First-principles data

We ran PBEsol on Ag1 La8 Sn2 (C2/m, #12) and found that its formation energy is -0.4 eV per atom.
When S1 Sc1 Se1 (P-1, #2) is calculated with LDA (remark: doubtful: it includes the strain energy of another functional's geometry), the formation energy is -1.7 eV per atom.
We ran LDA on Ca5 Ir2 O12 Sr1 (P1, #1) (remark: doubtful: it includes the strain energy of another functional's geometry) and found that its formation energy is -2.5 eV per atom.
We ran PBEsol on Co4 Ge1 Mn4 Si3 (Pm, #6) and found that its formation energy is -0.4 eV per atom.
When Ca1 Pb4 Se1 Te4 (I4/m, #87) is calculated with PBEsol, the formation energy is -0.7 eV per atom.
We ran r²SCAN on Ba1 Cu1 Sn1 (C2/m, #12) and found that its formation energy is -0.5 eV per atom.
When MgV4AlC2 (P-6m2) is calculated with PBEsol, the formation energy is -0.4 eV per atom.
When Ba1 Mo2 O6 (P-31m, #162) is calculated with HSE06 (remark: doubtful: it includes the strain energy of another functional's geometry), the formation energy is -2.2 eV per atom.
We ran r2SCAN+D3(BJ) on Y3CuO6 (P-1) (remark: doubtful: it includes the strain energy of another functional's geometry) and found that its formation energy is -3.1 eV per atom.
In experiments on CdTe (F-43m), the formation enthalpy is -92.5 kJ/mol (single crystal, 298 K). When CdTe (Pbca) is calculated with vdW-DF3-opt1 (remark: doubtful: it includes the strain energy of another functional's geometry), the formation energy is -0.3 eV per atom.
We ran r²SCAN on Co4 P4 Se3 Te1 (Pc, #7) and found that its formation energy is -0.4 eV per atom.
When Ir8 Mn1 Re1 (P4/m, #83) is calculated with HSE06, the formation energy is -0.1 eV per atom.